When CsCl-type ZrRh is calculated with WC, the theoretical energy band gap is 0.00 eV. Experimentally, ZrRh (phase not stated) has a band gap of 0 eV (a metal, no gap).
We ran SevenNet-0 (machine-learned potential) on ε-TiH<sub>2</sub> in I4/mmm, no. 139 (remark: doubtful: it relaxed to a cell whose proportions differ from the given one's by over 8%) and found that its ΔE<sub>f</sub> is -0.53 eV atom⁻¹. Experiment gives TiH2 (I4/mmm) a formation enthalpy of -144.3 kJ/mol (298.15 K).
We ran GGA-PBE on Mg6SiSnGe in Imm2 (+2.4% biaxial strain in the (010) plane) and found that its volume is 24.0 A^3/atom.
We ran PET-OMAD-S (machine-learned potential) on Hf<sub>2</sub>TiC<sub>3</sub> in P-3m1, no. 164 (remark: without LO-TO splitting) and found that its highest phonon wavenumber at q = 0 (without LO–TO splitting) is 668 cm⁻¹.
We ran r2SCAN+rVV10 on ordered Mo<sub>0.75</sub>W<sub>0.25</sub>Se<sub>2</sub> in Imm2, no. 44 (remark: doubtful: two programs disagree under rev-vdW-DF2) and found that its m<sub>h</sub>* (harmonic average over directions) is 0.914 mₑ.
We ran GGA-PBEsol on TiCo in P-6m2 and found that its volume is 12.9 A^3/atom.
When trigonal GeSb<sub>4</sub>Te<sub>7</sub> is calculated with rev-vdW-DF2 (remark: doubtful: the gap is so narrow that the bands may be crossed or inverted), the theoretical energy band gap is 0.11 eV. Experiment gives GeSb4Te7 (amorphous) an optical gap of 0.5 eV (film, optical transmission).
We ran GGA-PBEsol on FeCo<sub>2</sub> in C2/m, no. 12 (+3% biaxial strain in the (001) plane, other dimensions held) and found that its theoretical energy band gap is 0.00 eV.
We ran RPBE on ordered Ta<sub>0.5</sub>Nb<sub>0.5</sub>MoCo<sub>4</sub> in P3m1, no. 156 (+2% uniaxial strain along [1-100]) (remark: doubtful) and found that its magnetic moment is 0.33 μB per atom.
We ran HSE06@PBE on CaCH2O3Cl in C2/m (+2% biaxial strain in the (001) plane, other dimensions held) and found that its theoretical minimum direct band gap is 5.463 eV.
When ordered Ge<sub>0.125</sub>Si<sub>0.875</sub> in P-4m2, no. 115 (-3% biaxial strain in the (001) plane) is calculated with Tersoff (force field), the softest optical mode frequency at q = 0 (negative if unstable) is 135.7 cm⁻¹.
We ran SevenNet-l3i5+D3(BJ) (machine-learned potential) on ordered Hf<sub>0.5</sub>Zr<sub>0.5</sub>SiN<sub>2</sub>O in P1, no. 1 and found that its bulk modulus K is 100 GPa.